First-principles data

crystal  space group  theory  result  lab value
Ag3PdBa2Sb4  P-4m2, tetragonal  DFT (r2SCAN)  unit-cell edge length a 4.835 Å; c lattice constant 11.37 Å  -
VZr2C  P6_3/mmc, hexagonal  DFT (r2SCAN)  unit-cell edge length a 3.276 Å; c lattice constant 14.38 Å; density 6.100 g cm⁻³; mean nearest-neighbour distance 2.471 Å; minimum distance between any two atoms 2.311 Å  -
Ti4O5  I4/m, tetragonal  DFT (r2SCAN)  unit-cell edge length a 6.596 Å; c lattice constant 4.143 Å  a = 6.594 Å (ordered tetragonal superstructure, long annealed at 700 and 400 C)
chalcopyrite AgInS2  I-42d  DFT (r2SCAN)  unit-cell edge length a 5.894 Å; c lattice constant 11.32 Å  a = 5.828, c = 11.19 Å (chalcopyrite, L.T., 298 K)